YCoAl5 (space group P4/mmm) | TM | density of states within about 0.4 eV of the Fermi level: 0.316 states/eV per atom
La2Co2GeSi (space group P4mm), neutral Ge interstitial, supercell size: 24 atoms | DFT-r2SCAN | density of states within about 0.4 eV of the Fermi level: 0.619 states/eV per atom | spin polarisation near the Fermi level: 4.38 % | net spin moment of the cell: 3.976 μB | largest spin moment on one atom: 1.110 μB
Ta4FeP (space group P4/mcc), substitutional W impurity at the Ta site, substituted fraction x = 1/16 | DFT-r2SCAN | density of states within about 0.4 eV of the Fermi level: 0.722 states/eV per atom
Au2GeSb (space group R-3m) | r²SCAN+rVV10 | density of states within about 0.4 eV of the Fermi level: 0.426 states/eV per atom
TiCu2Al (space group Fm-3m), substitutional Cd impurity at the Al site, substituted fraction x = 1/8 | DFT-PBEsol | density of states within about 0.4 eV of the Fermi level: 0.438 states/eV per atom
Y4Rh3Pd (space group P4/mmm), neutral Pd-on-Rh antisite (site 2 of 3), 32-atom cell | r²SCAN+SOC | density of states within about 0.4 eV of the Fermi level: 0.503 states/eV per atom
Ta2TiC2Si (space group I4mm), neutral Ta monovacancy (5-fold site), supercell size: 30 atoms | DFT-HSE06 | density of states within about 0.4 eV of the Fermi level: 0.271 states/eV per atom
Mo3Ru (space group Pm-3n) | DFT-r2SCAN | density of states within about 0.4 eV of the Fermi level: 1.037 states/eV per atom